Calculated properties

Crystal & Symmetry & Method & Result \\
\hline
V₁₂MnAl₃ intermetallic & Pmmm & DFT-r2SCAN & volume magnetization μ0M 0.20 T; spin polarization of the density of states at the Fermi level -34 % \\
sodium strontium plutonium telluride NaSrPu₂Te₄ & P2/m & r2SCAN+rVV10 & volume magnetization μ0M 0.47 T; spin polarization of the density of states at the Fermi level 100 % \\
LiBaHg2F8 & P-1 & DFT-r2SCAN & volume magnetization μ0M 0.062 T; spin polarization of the density of states at the Fermi level -100 % \\
chromium titanium nitride CrTi₄N₅ & I4/mmm & DFT-r2SCAN & volume magnetization μ0M 0.29 T; spin polarization of the density of states at the Fermi level -17 % \\
CaCoNi2Ga4 & R-3m & DFT-r2SCAN & volume magnetization μ0M 0.11 T; spin polarization of the density of states at the Fermi level 2 % \\
Ba4CrPa3O12 & Im-3m & DFT-r2SCAN & volume magnetization μ0M 0.035 T; spin polarization of the density of states at the Fermi level -100 % \\
ZrVMn₄ intermetallic & R3m & DFT-r2SCAN & volume magnetization μ0M 0.50 T; spin polarization of the density of states at the Fermi level 19 % \\
chromium plutonium oxide CrPuO₆ & C2 & r2SCAN+rVV10 & volume magnetization μ0M 0.21 T \\